Computed values

| Crystal | Symmetry | Case | Functional | Total energy per atom referenced to zero strain [meV/atom] | Longitudinal stress in uniaxial tension (+) or compression (−) [GPa] |
|---|---|---|---|---|---|
| Na2MgSn intermetallic | P63/mmc | +2% uniaxial strain along [0001] | GGA-PBEsol | 1.056 | 0.692 |